Computed values

According to r²SCAN, from the Fermi surface, InNb4O5F [P4/mmm, #123] has a mean plasma frequency of 2.54 eV.
According to DFT (r2SCAN), CuTa3O8 [P-1, #2] has a volume per atom of 13.6 Å^3/atom.
According to Boltzmann equation in r²SCAN+U, with Ni's mass set to 24.3, MgNiO2 [P4/mmm, #123] (temperature: 300, mass of: Ni, mass: 24.3) has a mean phonon Γ/ω at 300 K (r2SCAN+U BTE, atomic mass of one species altered) of 0.56 %, a κ_C/(κ_P + κ_C) at T = 300 K (phonon BTE, r2SCAN+U, mass substitution on one element) of 0.43 %, a 4ph share of the total scattering rate of heat-carrying phonons at 300 K (r2SCAN+U phonon BTE, mass substitution on one element) of 9.9 % and a Λ_50 at 300 K (phonon BTE, r2SCAN+U, mass of one element changed) of 63.8 nm.
At the r²SCAN+rVV10 level, a (10-10)-oriented Mg2InSbTe2 surface [P63mc, #186] shows a specific surface energy of 0.55 J m⁻².
At the Boltzmann equation in PET-OMat, on a structure that the potential relaxed and DFT didn't level, BiMnGaO5 [Pbam] (temperature: 300) (remark: without scattering by spins) shows an average κ_L at 300 K (MLIP, BTE) of 3.18 W/mK, a maximum directional lattice thermal conductivity κ_lat at T = 300 K (BTE with MLIP force constants) of 3.35 W/mK, a phonon thermal conductivity κ_ph in the direction where it is lowest, from the Boltzmann equation with an ML potential at 300 K of 2.88 W/mK, an anisotropy factor κ_lat(max)/κ_lat(min) at T = 300 K from the BTE with MLIP force constants of 1.17, a MLIP-BTE average κ_lat at 300 K with no isotope scattering of 3.19 W/mK and an a-axis lattice thermal conductivity at 300 K (BTE, machine-learned potential) of 3.35 W/mK.
According to r²SCANh, rutile titanium dioxide has a ΔH_f of -3.35 eV/atom. When it is measured, the formation enthalpy is -945 kJ/mol (rutile, 298 K).
At the a model fitted to full electron-phonon transport (PBEsol, on bands fitted to HSE06's) level, KHoS2 [R-3m, #166] (carriers: electrons) shows a peak directionally averaged thermoelectric power factor for electrons, predicted by a model fit to full matrix elements of 9.5 μW/(cm K²).
According to DFT (r2SCAN), KNaSrHgSbAs [Pmc21, #26] has a magnetic moment of 0.00 μB/atom.
According to DFT (PBEsol), Zr4Mo4Ge3C5 [P-3m1, #164] has a volume per atom of 13.6 Å^3/atom.
At the Boltzmann equation in PET-MAD, on a structure that the potential relaxed and DFT didn't level, KBaPb3V3O12 [P63, #173] (temperature: 300) shows an average fractional linewidth Γ/ω at T = 300 K from the phonon BTE with an ML potential of 9.92 %.
According to r²SCAN+rVV10, MgIn3ON3 [Pmc21] has a modulus of rigidity of 51 GPa and an E of 135 GPa.
According to Boltzmann equation in r²SCAN+rVV10, RbTlIn2Se4 [I422, #97] (temperature: 300) has an isotropic average of the lattice thermal conductivity tensor at 300 K (Boltzmann transport, r2SCAN meta-GGA) of 0.58 W/mK, a lowest principal lattice thermal conductivity at 300 K from the phonon Boltzmann equation with r2SCAN force constants of 0.31 W/mK, a κ_L anisotropy (max/min) at 300 K from the r²SCAN phonon BTE of 3.66, an average frequency-normalised phonon linewidth at 300 K (Boltzmann transport, r2SCAN) of 6.10 % and a wave-like tunneling fraction of the lattice thermal conductivity at 300 K from the Boltzmann transport equation with r2SCAN of 21.00 %.
At the DFT (r2SCAN) level, Ag5Zn3Al3 [P3m1, #156] shows a magnetic moment of 0.00 μB/atom.
At the hybrid DFT (HSE06) level, NaCoPtO4 [P4122, #91] shows a calculated minimum direct band gap of 3.69 eV.
At the r²SCAN+U level, potassium cuprate(III) (KCuO2) [Cmcm, #63] (temperature: 300) shows a lattice thermal conductivity along the most conductive direction at 300 K (BTE, r2SCAN+U) of 13.25 W/mK, an orientation-averaged κ_ph at 300 K with all elements monoisotopic (Boltzmann transport, r2SCAN with a Hubbard U correction) of 6.32 W/mK, a four-phonon scattering fraction for heat-carrying modes at 300 K from the Boltzmann transport equation with r2SCAN+U of 15.0 %, a thermal-conductivity-weighted median phonon mean free path Λ_50 at 300 K (Boltzmann transport, r2SCAN with Hubbard U) of 8.2 nm, a lattice thermal conductivity along the a axis at 300 K from the Boltzmann transport equation with r2SCAN+U of 2.12 W/mK and a lattice thermal conductivity along the b axis at 300 K (BTE, r2SCAN+U) of 3.32 W/mK.
At the DFT (r2SCAN) level, AcTiO3 [Pm-3m, #221] shows a modulus of rigidity of 78 GPa and an E of 205 GPa.